DFT results

With PET-OMAD-S (machine-learned potential), we obtain for Rh2 Sn1 Y1 (space group P63/mmc, #194) a formation enthalpy of -0.75 eV atom⁻¹.

Calculations on the (010) surface of Pb2Cd2SnSe5 (space group R-3m) (8.4 Å film) with hybrid DFT (HSE06) yield a surface energy γ of 0.18 J/m².